Calculated properties

| compound | space group | system | method | remark | result |
|---|---|---|---|---|---|
| β-Si3N4(0001) surface with 6.0 NH2 and 6.0 NH groups per nm² | - | C atom (in C8H21N3Ta; bonded to N and 3 C) of the adsorbed product of the step N-Ta(NtBu)(NEt2)2* + NH3 → N-Ta(NtBu)(NH2)(NEt2)* + HNEt2 (earlier: Ta(NtBu)(NEt2)3 binds at N-H and loses NEt2 as HNEt2), coverage 0.67 per nm² | r²SCAN ΔSCF on r²SCAN+rVV10 geometries | not checked against measurements; the product may have lower forms | core-level C 1s binding-energy shift (relative to C bonded to N and 3 C in gaseous Ta(NtBu)(NEt2)3) -0.65 eV; initial-state part of the C 1s shift (relative to C bonded to N and 3 C in gaseous Ta(NtBu)(NEt2)3) 0.01 eV; final-state (screening) part of the C 1s shift (relative to C bonded to N and 3 C in gaseous Ta(NtBu)(NEt2)3) -0.66 eV |
| fluorine-terminated (101) surface of α-cristobalite SiO2 with 4.9 F atoms/nm² | - | C atom (bonded to 3 H and Al; one of 2 alike) of intact adsorbed AlMe2(OiPr), coverage 0.61 per nm² | r²SCAN ΔSCF on r²SCAN+rVV10 geometries | not checked against measurements | ΔBE(C 1s) vs. C bonded to 3 H and Al in AlMe2(OiPr)(g) 0.01 eV; initial-state part of the C 1s shift (relative to C bonded to 3 H and Al in gaseous AlMe2(OiPr)) 0.73 eV; ΔE_FS(C 1s) relative to C bonded to 3 H and Al in gaseous AlMe2(OiPr) -0.72 eV |
| clean surface of Al2O3 in the amorphous phase | - | C atom (in C2H5Zn; bonded to 2 H, C and Zn) of reacted ZnEt2 (split into C2H5Zn (on O) and C2H5 (on Al)), coverage 0.90 per nm² | HSE06 ΔSCF on r²SCAN+rVV10 geometries | not checked against measurements; one small patch, and a learned potential made the glass; other products may be lower | CLS of C 1s relative to C bonded to 2 H, C and Zn in diethylzinc vapour -0.13 eV |
| SiO2 on the polar faces of 4H-SiC (model 4) | - | C atom (bonded to 1 H at 1.08 Å, 1 C at 1.55 Å and 2 Si at 1.85 to 1.93 Å; 1.2 Å from the defect's centre; 1.5 Å into the 4H-SiC from the interface at the Si face (0001) of 4H-SiC) at a regular C-C bond with added 2 F (charge 0; 0.4 Å into the 4H-SiC from the interface at the Si face (0001) of 4H-SiC) in a stack | HSE06 ΔSCF | atoms' shifts narrowly missed their lab check; one small model of the interface; a bond of the stack has broken; the named bond stays whole, and another breaks | C 1s binding energy shift with respect to the same atom without the defect -0.31 eV |
| monoclinic hafnium(IV) oxide | P2_1/c | C–Ta defect pair (C(O)–Ta(Hf)), charge +3, on the O site with 3 Hf at 2.04 to 2.14 Å, atom: C with 2 O at 1.52 Å, 1 Ta at 2.03 Å and 2 Hf at 2.37 to 2.80 Å, part of the defect | HSE06 ΔSCF on r²SCAN geometries | such values missed their lab check | C 1s BE shift referenced to the C_i defect with charge +4 -5.72 eV |
| AlN(0001), with three F for every four top Al atoms | - | C atom (bonded to O and 2 C; one of 2 alike) of intact adsorbed acetylacetone (enol), coverage 1.00 per nm² | PBEsol ΔSCF on r²SCAN+rVV10 geometries | not checked against measurements; the slab has an unscreened polarization field; a bond of the surface opens; less sure, as electrons probably drifted into a level that the hole pulls down | C 1s CLS relative to the C bonded to O and 2 C in gas-phase acetylacetone (Hacac), with C–O bond 1.25 Å and C–C bonds 1.43 to 1.50 Å 0.73 eV |
| hydroxylated anatase TiO2(001) surface (4.7 terminal OH/nm²) | - | C atom (bonded to H, O and C) of intact adsorbed MeCHO, coverage 0.78 per nm² | PBEsol ΔSCF on r²SCAN+rVV10 geometries | not checked against measurements; the real surface's full reconstruction is left out; at best metastable, as a reacted form is lower; less sure, as electrons probably drifted into a level that the hole pulls down | core-level C 1s binding-energy shift (relative to C bonded to H, O and C in gaseous MeCHO) -0.81 eV |
| bare Ru(0001) | - | C atom (bonded to 3 H and N; one of 8 alike) of intact adsorbed Ta(NMe2)5, coverage 0.99 per nm² | RPBE ΔSCF on r²SCAN+rVV10 geometries | not checked against measurements; at best metastable, as a reacted form is lower | C 1s binding energy plus the adsorbate-free surface's work function, minus the 1s binding energy of C bonded to 3 H and N in gas-phase Ta(NMe2)5 -0.30 eV |